Task: estimate the r²SCAN result for La₂NiCu₃ (Imm2).
Answer: shear modulus 13 GPa and Young's modulus 37 GPa